Calculated properties

crystal; case; functional; ⟨d(C–Si)⟩ (defect C, 3 neighbors, 64-site cell, 1 k-point) [Å]
Si; Pt-C pair (Pt(Si)–Cᵢ), charge +1, Cs symmetry; HSE06 at r²SCAN's lattice; 1.821